Calculated properties

Crystal, Space group, experimental value, Method, Result
Sr3PbS4, I4/mmm, -, DFT-r2SCAN, me* 0.29 m₀
Zn3Mo4S8Cl6, P312, -, "r2SCAN+rVV10 with independent particles and HSE06's gap, where absorption reaches 1 per μm", photon energy at α = 1 × 10⁴ cm⁻¹ 2.28 eV
HfGeSe, P4/nmm, -, DFT-PBEsol, ρ(300 K) for 8 nm × 8 nm wire 53.6 uOhm cm
Cs2SiAsP, C2/m, -, DD-r2SCANH with spin-orbit coupling, calculated band gap Eg 2.42 eV
BaMg2Sb2, P-3m1, -, DFT-r2SCAN, net magnetic moment μ 0.00 μ_B/atom
K3PdC2F, P4/mmm, -, r2SCAN+rVV10, volume per atom 22.8 Å³/atom
3R-MoS2, -, "density = 5.0098 g/cm³ (3R, single crystal)", HSE06+D3, calculated smallest direct gap 2.35 eV; density 5.34 g cm⁻³; energy above the convex hull of competing phases -263 meV per atom
LiOsAs, P4/nmm, -, r2SCAN+rVV10, net magnetic moment μ 0.00 μ_B/atom
BiMgI2, R-3m, -, r2SCAN+rVV10, density 5.58 g cm⁻³; energy above the convex hull of competing phases 35 meV per atom; atomisation energy per atom 2.68 eV atom⁻¹
NaCaAs, P-62m, -, G0W0 from r2SCAN, "min. Eg^dir (G0W0, r2SCAN start) 2.07 eV; lowest direct bandgap relative to the fundamental bandgap (one-shot GW from r2SCAN) 0.00 eV"
Y2FeH6, Fm-3m, -, DFT-r2SCAN, maximum local moment m_max 1.19 μB; μ_0M_s 0.28 T; abs(P(EF)) 41 %; energy of the lowest non-ferromagnetic order relative to the ferromagnetic state 11.6 meV per magnetic atom
ScMgPt2, P4/mmm, -, DFT-r2SCAN, "α_sol (flat surface) 35 %; plasmonic quality factor −ε1/ε2 at 633 nm 0.30; reflectance R at λ = 633 nm 64 %; daylight transmittance at a film thickness of 10 nm 25 %; polarization contrast in reflectance at 633 nm 5 points; ωp,mid/ωp,max (principal values) 1"